DFT results

According to DFT-r2SCAN, SrGaNpO6 (P-31c) has a Bader volume averaged over Sr sites of 17.7 Å3, a Bader volume averaged over Ga sites of 7.0 Å3, a Bader volume averaged over Np sites of 13.3 Å3 and a Bader volume averaged over O sites of 15.5 Å3.
According to r²SCAN+U, Rb$_{2}$AgPu$_{3}$O$_{12}$ (R$\bar{3}$m) has a Bader volume averaged over Rb sites of 29.9 Å3, a Bader volume averaged over Ag sites of 17.5 Å3, a Bader volume averaged over Pu sites of 13.1 Å3 and a Bader volume averaged over O sites of 15.9 Å3.
According to r²SCAN+rVV10, C24H48N2O2 (P-1) has a Bader volume averaged over C sites of 7.9 Å3, a Bader volume averaged over H sites of 6.3 Å3, a Bader volume averaged over O sites of 15.1 Å3 and a Bader volume averaged over N sites of 11.0 Å3.
According to DFT-r2SCAN, Zr12TiAl3 (P4/mmm) has a Bader volume averaged over Zr sites of 20.7 Å3, a Bader volume averaged over Ti sites of 18.2 Å3 and a Bader volume averaged over Al sites of 24.7 Å3.
At the DFT-r2SCAN level, YCo$_{4}$Si$_{6}$ (I$\bar{4}$2m) shows a Bader volume averaged over Y sites of 13.5 Å3, a Bader volume averaged over Co sites of 13.0 Å3 and a Bader volume averaged over Si sites of 14.0 Å3.
At the r²SCAN+rVV10 level, SrCaIrSi (R3m) shows a Bader volume averaged over Sr sites of 30.4 Å3, a Bader volume averaged over Ca sites of 31.6 Å3, a Bader volume averaged over Ir sites of 36.4 Å3 and a Bader volume averaged over Si sites of 18.3 Å3.
At the DFT-r2SCAN level, Cu3Zn2Ga (Cmmm) shows a Bader volume averaged over Cu sites of 12.7 Å3, a Bader volume averaged over Zn sites of 12.2 Å3 and a Bader volume averaged over Ga sites of 13.4 Å3.
According to DFT-r2SCAN, Ca$_{6}$AsN$_{2}$Br$_{3}$ (C2/m) has a Bader volume averaged over Ca sites of 13.9 Å3, a Bader volume averaged over As sites of 38.4 Å3, a Bader volume averaged over N sites of 22.7 Å3 and a Bader volume averaged over Br sites of 35.9 Å3.